Simulation summary

Within ωB97M-V/SMD//B3LYP-D4, the first transition state in the aqueous cleavage of the Si-O bond of Si(OH)3-OAs(OH)2 (a cluster model of arsenic-doped oxide) by water (helped by NH3) (3 further explicit waters, etchant at 1 mol/L, associative path; at this point: Si-O forms and H transfer) is found to have a Si-O Wiberg bond order (bond to the leaving group) of 0.70, an intrinsic atomic orbital charge on the central Si of 1.84 e, an intrinsic atomic orbital charge on the leaving O of -0.98 e and a Si-O Wiberg bond order (forming bond) of 0.40.
the second transition state in the aqueous cleavage of the Si-O bond of SiF3-OHf(OH)3 (a cluster model of a silicate of Hf) by water (helped by H3PO4) (3 further explicit waters, etchant at 1 mol/L, associative path; at this point: H transfer) was studied in ωB97M-V/SMD//B3LYP-D4, where its Si-O Wiberg bond order (bond to the leaving group) equals 0.67, its intrinsic atomic orbital charge on the central Si equals 1.99 e and its intrinsic atomic orbital charge on the leaving O equals -0.92 e.
Within ωB97M-V/SMD//B3LYP-D4, the second transition state in the aqueous cleavage of the Si-O bond of Si(OH)3-OSi(OH)3 (a cluster model of SiO2) by HF (4 further explicit waters, etchant at 1 mol/L, associative path; at this point: H transfer) is found to have a Si-O Wiberg bond order (bond to the leaving group) of 0.40, an intrinsic atomic orbital charge on the central Si of 1.93 e and an intrinsic atomic orbital charge on the leaving O of -0.90 e.
Within ωB97M-V/SMD//B3LYP-D4, the first transition state in the aqueous cleavage of the Si-O bond of Si(OH)3-OAs(OH)2 (a cluster model of arsenic-doped oxide) by F⁻ with NH4⁺ (3 further explicit waters, etchant at 1 mol/L, its parts already together, associative path; at this point: Si-F forms) is found to have a Si-O Wiberg bond order (bond to the leaving group) of 0.73, an intrinsic atomic orbital charge on the central Si of 1.88 e, an intrinsic atomic orbital charge on the leaving O of -0.96 e and a Si-F Wiberg bond order (forming bond) of 0.25.
Within ωB97M-V/SMD//B3LYP-D4, aqueous Si(CH3)2-O in the ring Si(CH3)2O(SiH2O) (prior to attack on the bond marked by the dash) is found to have a Si-O Wiberg bond order (bond to the leaving group) of 0.67, an intrinsic atomic orbital charge on the central Si of 1.71 e, an intrinsic atomic orbital charge on the leaving O of -1.05 e, a HOMO energy of -10.425 eV and a LUMO energy (may be a diffuse state) of 1.013 eV.
the second TS of Si-O bond breaking in the low-k organosilicate model cluster Si(CH₃)₂(OH)-OSiH₃ by H₂F₃⁻ in aqueous solution (3 further explicit waters, etchant at 1 mol/L, associative path; at this point: Si-O breaks and H transfer) was studied in ωB97M-V/SMD//B3LYP-D4, where its Si-O Wiberg bond order (bond to the leaving group) equals 0.38, its intrinsic atomic orbital charge on the central Si equals 1.71 e and its intrinsic atomic orbital charge on the leaving O equals -0.93 e.
the third intermediate in the aqueous cleavage of the Si-O bond of Si-OH at a corner of the cage Si4O6, whose other corners bear H (a cluster model of SiO2) by water (helped by H3PO4) (3 further explicit waters, etchant at 1 mol/L, associative path; at this point: adduct) was studied in ωB97M-V/SMD//B3LYP-D4, where its Si-O Wiberg bond order (bond to the leaving group) equals 0.43, its intrinsic atomic orbital charge on the central Si equals 1.87 e and its intrinsic atomic orbital charge on the leaving O equals -0.71 e.
Within ωB97M-V/SMD//B3LYP-D4, the second intermediate in the aqueous cleavage of the Si-O bond of Si(CF3)(OH)2-OSiH3 (a cluster model of a low-k film or a silane's monolayer) by HF (3 further explicit waters, etchant at 1 mol/L, associative path; at this point: adduct) is found to have a Si-O Wiberg bond order (bond to the leaving group) of 0.41, an intrinsic atomic orbital charge on the central Si of 1.79 e, an intrinsic atomic orbital charge on the leaving O of -0.87 e and a Si-F Wiberg bond order (new bond) of 0.51.
Within ωB97M-V/SMD//B3LYP-D4, the first intermediate in the aqueous cleavage of the Si-O bond of Si(CF3)(OH)2-OSiH3 (a cluster model of a low-k film or a silane's monolayer) by water (3 further explicit waters, in pure water, associative path; at this point: adduct) is found to have a Si-O Wiberg bond order (bond to the leaving group) of 0.66, an intrinsic atomic orbital charge on the central Si of 1.75 e and an intrinsic atomic orbital charge on the leaving O of -1.03 e.